Crystal & Symmetry & measured & Method & Result \\
\hline
BaGaSiH & P3m1, no. 156 & - & DFT (r2SCAN) & mass density 4.72 g/cm^3; energy relative to competing phases -10 meV/atom; atomization energy per atom 3.50 eV atom⁻¹ \\
aluminum tin tantalum oxide AlSn$_{4}$Ta$_{3}$O$_{13}$ & P1, no. 1 & - & DFT (r2SCAN) & mass density 7.26 g/cm^3; energy relative to competing phases 36 meV/atom; atomization energy per atom 6.14 eV atom⁻¹ \\
Nd2TiO3S2 & Immm & - & DFT (r2SCAN) & mass density 5.60 g/cm^3; energy relative to competing phases 157 meV/atom \\
As4SeS4 & C2/c & - & DFT (r2SCAN) & mass density 3.39 g/cm^3; energy relative to competing phases 31 meV/atom; atomization energy per atom 3.00 eV atom⁻¹ \\
Ac(CN$_{2}$)Cl & P2$_{1}$/m, no. 11 & - & DFT (r2SCAN) & mass density 5.78 g/cm^3; energy relative to competing phases -65 meV/atom; atomization energy per atom 5.92 eV atom⁻¹ \\
Pd$_{2}$SnPo & P-6m2, no. 187 & - & DFT (r2SCAN) & mass density 10.22 g/cm^3; energy relative to competing phases 45 meV/atom; atomization energy per atom 3.78 eV atom⁻¹; DOS at E$_{F}$ 0.36 per eV per atom \\
YGaGeO$_{5}$ & Pbam, no. 55 & - & DFT (r2SCAN) & mass density 5.86 g/cm^3; energy relative to competing phases 10 meV/atom; atomization energy per atom 5.73 eV atom⁻¹ \\
K2NaAlF6 & Fm-3m & density = 2.99 g/cm³ (elpasolite, given as specific gravity) & r²SCAN+rVV10 & mass density 3.10 g/cm^3; energy relative to competing phases -51 meV/atom; atomization energy per atom 4.72 eV atom⁻¹ \\
Tl$_{2}$YSbS$_{4}$ & P2/c, no. 13 & - & DFT (r2SCAN) & mass density 5.86 g/cm^3; energy relative to competing phases 26 meV/atom; atomization energy per atom 3.88 eV atom⁻¹ \\
barium hafnium chloride BaHfCl$_{6}$ & R-3, no. 148 & - & DFT (r2SCAN) & mass density 3.57 g/cm^3; energy relative to competing phases 38 meV/atom; atomization energy per atom 4.44 eV atom⁻¹ \\
P$_{2}$TeO$_{7}$ & P-1, no. 2 & - & r²SCAN+rVV10 & mass density 4.00 g/cm^3; energy relative to competing phases -21 meV/atom; atomization energy per atom 4.91 eV atom⁻¹ \\
Ca-Lu-Ni compound CaLuNi & Pmmn, no. 59 & - & DFT (r2SCAN) & mass density 5.80 g/cm^3; energy relative to competing phases 30 meV/atom; atomization energy per atom 3.96 eV atom⁻¹; DOS at E$_{F}$ 0.71 per eV per atom \\
cadmium chromium sulfide CdCrS$_{2}$ & I2$_{1}$2$_{1}$2$_{1}$, no. 24 & - & DFT (r2SCAN) & mass density 4.40 g/cm^3; energy relative to competing phases 165 meV/atom; atomization energy per atom 3.34 eV atom⁻¹ \\
rubidium lithium oxide RbLiO & P6$_{3}$/mmc, no. 194 & - & DFT (r2SCAN) & mass density 3.92 g/cm^3; energy relative to competing phases 122 meV/atom; atomization energy per atom 3.12 eV atom⁻¹ \\
Ca$_{3}$Ni$_{2}$BN$_{4}$ & P-4m2, no. 115 & - & DFT (r2SCAN) & mass density 3.61 g/cm^3; energy relative to competing phases 80 meV/atom; atomization energy per atom 4.97 eV atom⁻¹; DOS at E$_{F}$ 0.22 per eV per atom \\
lithium thallium cadmium sulfide LiTlCdS$_{2}$ & R3m, no. 160 & - & DFT (r2SCAN) & mass density 5.56 g/cm^3 \\